DFT results

Calculations on the (10-10) surface of AuBi (P63/mmc) (4.0 Å film) with PET-OMat-S (machine-learned potential) yield a specific surface energy of 0.26 J m⁻². With DFT-PBEsol, we obtain for the (001) surface of KO₃Tc (No. 11) (19.6 Å thick layer) an ionization potential (IP) of 3.55 eV. With PET-OMat-S (machine-learned potential), we obtain for Au₈In₂PbSb₄Sn (No. 65) a volume per atom of 24.2 Å³/atom. With WC, we obtain for LiY₃ (No. 194) an average DOS within approximately ±0.4 eV of the Fermi level of 1.637 states/eV per atom.